SevenNet-l3i5 (machine-learned potential) predicts that Ti3Cu4 in I4/mmm (-2.4% uniaxial strain along [001], other dimensions held) has an E(ε) − E(0) of 6.305 meV per atom and a tension-positive uniaxial stress of -6.249 GPa.